Zn-substituted GaAlAs2 (P-4m2, 12.5% of the Ga sublattice, dopant concentration 1.4×10²¹ cm⁻³), neutral dopants arranged periodically in an ordered alloy, fixed undoped r2SCAN cell, without spin-orbit interaction
functional: LAK on r2SCAN geometries
remark: not checked against measurements
VBM position above EF in the charged, jellium-compensated undoped cell with the same hole count: 0.284 eV

Si (Fd-3m) with Be on 0.781% of the Si sites (3.9×10²⁰ cm⁻³), periodic array of neutral dopants, at the undoped r2SCAN lattice, no spin-orbit coupling
functional: r²SCAN
remark: not checked against measurements
hole Fermi energy measured down from the top of the valence band: 0.217 eV
EC − EF: 0.902 eV

CdTe (F-43m) at a substitutional N doping level of 2.3×10²⁰ cm⁻³ (Te-site dopant fraction x = 1.56%), regular array of uncharged dopant atoms, r2SCAN+rVV10-optimized cell of the undoped host, spin-orbit effects omitted
functional: LAK on r2SCAN geometries
remark: not checked against measurements
hole Fermi energy measured down from the top of the valence band: 0.074 eV
EC − EF: 1.349 eV

AlP (F-43m) at a substitutional Mg doping level of 3.8×10²⁰ cm⁻³ (Al-site dopant fraction x = 1.56%), neutral dopants arranged periodically, fixed undoped r2SCAN cell, without spin-orbit interaction
functional: LAK on r2SCAN geometries
remark: not checked against measurements
distance of the Fermi level below the top of the valence band when as many holes are added to the undoped host's rigid bands: 0.080 eV
Fermi-level density of states N(EF) for the same number of holes in rigid host bands: 7e+21 per eV per cm³

GaAlAs2 (space group P-4m2) in which C replaces 1.56% of the As atoms (3.4×10²⁰ cm⁻³), neutral dopants arranged periodically in an ordered alloy, fixed undoped r2SCAN cell, without spin-orbit interaction
functional: r²SCAN
remark: not checked against measurements
VBM position above EF in the charged, jellium-compensated undoped cell with the same hole count: 0.121 eV

Si3Ge (P-4m2) with Be on 2.08% of the Si sites (7.5×10²⁰ cm⁻³), ordered alloy, periodic array of neutral dopants, site beside 2 Si and 2 Ge, at the undoped r2SCAN lattice, site symmetry mm2, no spin-orbit coupling
functional: r²SCAN
remark: not checked against measurements; another form is close in energy, and other methods may prefer it
distance of the Fermi level below the top of the valence band when as many holes are added to the undoped host's rigid bands: 0.430 eV
Fermi-level density of states N(EF) for the same number of holes in rigid host bands: 5.9e+21 per eV per cm³

GaP (F-43m) at a substitutional Be doping level of 7.7×10²⁰ cm⁻³ (Ga-site dopant fraction x = 3.12%), neutral dopants arranged periodically, fixed undoped r2SCAN cell, without spin-orbit interaction
functional: r²SCAN
remark: not checked against measurements
VBM position above EF in the charged, jellium-compensated undoped cell with the same hole count: 0.215 eV

AlAs (F-43m) at a substitutional Mg doping level of 6.8×10²⁰ cm⁻³ (Al-site dopant fraction x = 3.12%), neutral dopants arranged periodically, fixed undoped r2SCAN cell, without spin-orbit interaction
functional: LAK on r2SCAN geometries
remark: not checked against measurements
VBM position above EF in the charged, jellium-compensated undoped cell with the same hole count: 0.146 eV